DFT-r2SCAN predicts that substitutional S on the O site in monoclinic HfO2 (O site in a shell of 3 Hf, mean radius 2.08 Å, charge states 0 and -1 with net moments of 0 μB and 1 μB respectively) (remark: one charge would lose its carrier to a band; this method missed its lab check) has a charge-state transition level (0/-) referenced to the VBM of 4.70 eV and a charge-state transition level (0/-) under the CBM of -0.11 eV.

DFT-HSE06 gives a vacancy on the N sublattice in β-Si3N4 (N site in a shell of 3 Si, mean radius 1.73 Å, charge states +3 and +2 with net moments of 0 μB and 1 μB respectively) (remark: one charge is never the lowest (negative U)) a charge-state transition level (3+/2+) referenced to the VBM of 1.07 eV and a charge-state transition level (3+/2+) under the CBM of 4.70 eV.

HISS predicts that an Ag interstitial in 4H-SiC (#186) (spin magnetic moments of 1 and 0 μB in charge states 0 and -1, respectively, metastable in charge state -1) (remark: one charge is never the lowest (negative U); this method missed its lab check) has a charge-state transition level (0/-) referenced to the VBM of 2.96 eV and a charge-state transition level (0/-) under the CBM of 0.72 eV.

r2SCAN+rVV10 with HSE06 band edges gives K on Mo's site in 2H-MoS2 (P63/mmc) (remark: not converged with the cell's size; a charge may not be stable; a lower state may be missing) a charge-state transition level (2-/3-) referenced to the VBM of 1.40 eV and a charge-state transition level (2-/3-) under the CBM of 0.08 eV.

DD-r2SCAN gives Tc at a substitutional site in diamond cubic Si (lowest formation energy configuration for each q) a charge-state transition level (+/0) referenced to the VBM of 0.04 eV, a pressure coefficient of the energy separation from the VBM up to the (+1/0) level of -12 meV/GPa and a pressure coefficient of the depth of the (+1/0) charge transition level below the conduction band edge of -5 meV/GPa. Experiment gives Si (Fd-3m) a defect level below the conduction band of 0.35 eV (for Tc, donor).

G₀W₀@r2SCAN + r2SCAN relaxation energies gives interstitial W in rutile TiO2 (P42/mnm) (remark: a lower state may be missing; the guest may have taken a host atom's site; spin-orbit coupling matters here, and is left out; less sure for a partly filled d or f shell; an unsure finite-size correction; the host's gap is unsure; not converged with the cell's size; not checked against measurements) a charge-state transition level (6+/4+) referenced to the VBM of 2.68 eV.

dielectric-dependent range-separated hybrid r2SCAN predicts that Rh on W's site in free-standing monolayer 2H-WS2 (remark: such values missed their lab check) has a charge-state transition level (2+/+) referenced to the VBM of -0.14 eV, a charge-state transition level (2+/+) under the CBM of 3.07 eV, a (+2/+1) transition level referenced to vacuum of -6.57 eV, a charge-state transition level (+/0) referenced to the VBM of 0.89 eV, a charge-state transition level (+/0) under the CBM of 2.04 eV and a (+1/0) transition level referenced to vacuum of -5.54 eV.

DFT-HSE06 gives a F–vacancy defect pair (F_O–V_Al) in α-Al2O3 (#167) (lowest formation energy configuration for each q) (remark: its two charges lie on unlike sites or axes; not checked against measurements) a charge-state transition level (-/2-) referenced to the VBM of 1.73 eV, a pressure coefficient of the energy separation from the VBM up to the (-1/-2) level of 5 meV/GPa and a pressure coefficient of the depth of the (-1/-2) charge transition level below the conduction band edge of 46 meV/GPa.